Calculated properties

[ωB97X-D3(BJ)] transition state of the gas-phase abstraction W((CH3)3CN)2(N(CH3)2)2 + H → W(CH3C(CH2)(CH3)N)((CH3)3CN)(N(CH3)2)2 + H2, doublet-state reaction: bond-breaking C···H distance = 1.41 Å, order of the breaking carbon-hydrogen bond from Mayer analysis = 0.42, d(H–H) of the forming bond = 0.92 Å, H-H Mayer bond order (forming bond) = 0.57
[ωB97X-D3(BJ)] gas-phase abstraction Sc(MeCp)3 + OH → Sc(cyclo[C(CH2)CHCHCHCH])(MeCp)2 + H2O: length of the first reactant's carbon–hydrogen bond undergoing reaction = 1.10 Å, Mayer bond order of the reacting C-H bond in the first reactant = 0.96, atomic charge of Sc in the first reactant from Hirshfeld population analysis = 0.42 e, Hirshfeld partial charge on C at the reaction center of the first reactant = -0.11 e
[ωB97X-D3(BJ)] gas-phase abstraction Co(EtCp)2 + CH3 → Co(cyclo[C(CHCH3)CHCHCHCH])(EtCp) + CH4: length of the first reactant's carbon–hydrogen bond undergoing reaction = 1.10 Å, Mayer bond order of the reacting C-H bond in the first reactant = 0.94, atomic charge of Co in the first reactant from Hirshfeld population analysis = 0.11 e, Hirshfeld partial charge on C at the reaction center of the first reactant = -0.07 e
[ωB97X-D3(BJ)] gas-phase abstraction Cu(P(CH3)3)(acac) + CH3 → Cu(CH3C(O)CHC(CH2)O)(P(CH3)3) + CH4, acac: acetylacetonate: length of the first reactant's carbon–hydrogen bond undergoing reaction = 1.10 Å, Mayer bond order of the reacting C-H bond in the first reactant = 0.96, atomic charge of Cu in the first reactant from Hirshfeld population analysis = 0.29 e, Hirshfeld partial charge on C at the reaction center of the first reactant = -0.12 e
[ωB97X-D3(BJ)] abstraction reaction CH3 + Mo(N(CH3)2)4 → Mo(CH3NCH2)(N(CH3)2)3 + CH4 (gas phase): length of the first reactant's carbon–hydrogen bond undergoing reaction = 1.10 Å, Mayer bond order of the reacting C-H bond in the first reactant = 0.95, atomic charge of Mo in the first reactant from Hirshfeld population analysis = 0.64 e, Hirshfeld partial charge on C at the reaction center of the first reactant = -0.08 e
[ωB97X-D3(BJ)] reactant complex for gas-phase abstraction from Pt(CH3)2(CO)2 by NH2 to give Pt(CH2)(CH3)(CO)2 and NH3, calculated as a doublet: C-H internuclear distance for the bond broken in going from reactants to products = 1.10 Å, C-H Mayer bond order (bond broken by the reaction) = 0.95, N-H bond distance (bond that forms during the reaction) = 2.70 Å, Mayer bond order (MBO) of the N–H bond created during the reaction = 0.00
[ωB97X-D3(BJ)] the reactant complex of the gas-phase abstraction Nb(CH3O)5 + Cl → Nb(CH3O)4(HCHO) + HCl, doublet: C-H internuclear distance for the bond broken in going from reactants to products = 1.10 Å, C-H Mayer bond order (bond broken by the reaction) = 0.96, Cl-H bond distance (bond that forms during the reaction) = 2.78 Å, Mayer bond order (MBO) of the Cl–H bond created during the reaction = 0.00
[ωB97X-D3(BJ)] gas-phase oxidative addition Rh(hfac)(CO) + CH4 → RhH(hfac)(CH3)(CO), hfac: hexafluoroacetylacetonate (remark: a species has a lower, rearranged form): C···H distance for the cleaved bond in the product = 2.40 Å, MBO(C···H) for the cleaved bond in the product = 0.05, interatomic distance R(Rh-C) of the newly created bond in the product = 2.03 Å, Mayer bond order between the newly bonded Rh and C atoms in the product = 1.04, interatomic distance R(Rh-H) of the newly created bond in the product = 1.50 Å, Mayer bond order between the newly bonded Rh and H atoms in the product = 0.96
[ωB97X-D3(BJ)] transition state of the gas-phase abstraction Co(Me-amd)2 + H → Co(CH3NC(CH2)NCH3)(Me-amd) + H2, quintet path; Me-amd: N,N'-dimethylacetamidinate: bond-breaking C···H distance = 1.35 Å, order of the breaking carbon-hydrogen bond from Mayer analysis = 0.48, d(H–H) of the forming bond = 0.94 Å, H-H Mayer bond order (forming bond) = 0.52
[ωB97X-D3(BJ)] reactant complex of the gas-phase abstraction Rh(Me-amd)(CO)2 + O → Rh(CH3NC(CH3)NCH2)(CO)2 + OH, triplet; Me-amd: N,N'-dimethylacetamidinate: C-H internuclear distance for the bond broken in going from reactants to products = 1.10 Å, C-H Mayer bond order (bond broken by the reaction) = 0.95, O-H bond distance (bond that forms during the reaction) = 3.00 Å, Mayer bond order (MBO) of the O–H bond created during the reaction = 0.00
[ωB97X-D3(BJ)] gas-phase abstraction Ni(EtCp)2 + CH3 → Ni(cyclo[C(CH2CH2)CHCHCHCH])(EtCp) + CH4: length of the first reactant's carbon–hydrogen bond undergoing reaction = 1.10 Å, Mayer bond order of the reacting C-H bond in the first reactant = 0.97, atomic charge of Ni in the first reactant from Hirshfeld population analysis = 0.22 e, Hirshfeld partial charge on C at the reaction center of the first reactant = -0.12 e
[ωB97X-D3(BJ)] the gas-phase abstraction Ru(Me-amd)2(CO)2 + CH3 → Ru(CH3NC(CH3)NCH2)(Me-amd)(CO)2 + CH4, Me-amd: N,N'-dimethylacetamidinate: length of the first reactant's carbon–hydrogen bond undergoing reaction = 1.10 Å, Mayer bond order of the reacting C-H bond in the first reactant = 0.96, atomic charge of Ru in the first reactant from Hirshfeld population analysis = 0.42 e, Hirshfeld partial charge on C at the reaction center of the first reactant = -0.07 e
[ωB97X-D3(BJ)] gas-phase abstraction Hf(N(CH3)2)3Cp + H → Hf(CH3NCH2)(N(CH3)2)2Cp + H2: length of the first reactant's carbon–hydrogen bond undergoing reaction = 1.11 Å, Mayer bond order of the reacting C-H bond in the first reactant = 0.95, atomic charge of Hf in the first reactant from Hirshfeld population analysis = 0.63 e, Hirshfeld partial charge on C at the reaction center of the first reactant = -0.07 e